Simulation summary

According to PBE, TaW6 in I4/mmm, #139 (-1.5% biaxial strain in the (001) plane) has an a-axis length of 3.150 Å, a c-axis length of 22.74 Å, a crystallographic density Dx of 18.89 g/cm³, an average nearest-neighbor distance ⟨dNN⟩ of 2.742 Å, a shortest W–neighbor distance in the first coordination shell of 2.733 Å and a largest W–ligand distance in the first coordination shell of 2.791 Å.
According to PBEsol, ordered TaAs1.5P0.5 in Cm, #8 (+2% uniaxial strain along [001]) has an E_strained − E_unstrained of 5.378 meV per atom and a longitudinal stress in uniaxial tension (+) or compression (−) of 4.962 GPa.